Task: estimate the hybrid DFT (HSE06) result for Al_Ga-Li_Ga in wurtzite gallium nitride (charge 0, spin 1, about C1 symmetry, nucleus: Ga with 4 N at 1.93 to 1.95 Å, 1.95 Å from the atom with the most spin, the higher in isotropic coupling's size of 2 such) (remark: the isotropic part lacks core polarization).
Answer: A_iso(⁶⁹Ga) -52.2 MHz and b(⁶⁹Ga) (axial hf term, A∥ = a + 2b) 0.70 MHz

Task: estimate the PBEsol on HSE06 geometries result for Ti on Ga's site in beta-Ga2O3 (C2/m) (charge 0, spin 1/2, on the Ga site with 6 O at a mean 2.00 Å, about Cs symmetry, nucleus: Ga with 4 O at 1.83 to 1.86 Å, 3.45 Å from the atom with the most spin, mean of 2 alike) (remark: rough, as it's sensitive to the k-mesh; the isotropic part lacks core polarization).
Answer: A_iso(⁶⁹Ga) 4.36 MHz and b(⁶⁹Ga) (axial hf term, A∥ = a + 2b) 0.34 MHz

Task: estimate the DD-PBE0 on HSE06 geometries result for Si_Ga-V_As in zincblende gallium arsenide (charge +1, spin 1/2, about Cs symmetry, nucleus: Ga with 4 As at 2.44 to 2.49 Å, 4.04 Å from the atom with the most spin, mean of 2 alike) (remark: this charge is never the stable one; the isotropic part lacks core polarization).
Answer: A_iso(⁶⁹Ga) 75.2 MHz and b(⁶⁹Ga) (axial hf term, A∥ = a + 2b) 7.94 MHz